DFT results

Formula, System, Theory, Remark, Lower limit of lg(r_TiSi2(001)/r_HfO2) at 150 °C, Lower limit of lg(r_TiSi2(001)/r_HfO2) at 250 °C, Lower limit of lg(r_TiSi2(001)/r_HfO2) at 350 °C, Upper bound on log10(r_TiSi2(001)/r_HfO2) at 150 °C, Upper bound on log10(r_TiSi2(001)/r_HfO2) at 250 °C, Upper bound on log10(r_TiSi2(001)/r_HfO2) at 350 °C
bare C54-TiSi2(001) versus amorphous HfO2 with 6.7 OH per nm², "initial uptake of tetrakis(dimethylamido)hafnium after the inhibitor bis(dimethylamino)dimethylsilane (100 Pa; a full layer wherever it stays), precursor at 10 Pa", transition-state theory on optB88-vdW//r2SCAN+rVV10 (no better than guessing on published processes), "r2SCAN+rVV10 missed its lab check on sticking probabilities; first steps on ideal surfaces, not a film's selectivity; one patch of a glass that a learned potential made; the limits are for a further step that takes 1 s or no time; the slab has a lower form; this approach missed its lab check on selectivity; uptake on HfO2 is rough; uptake on TiSi2(001) may be too high", -12.9, 7.9, 8.4, -6.0, 13.6, 13.3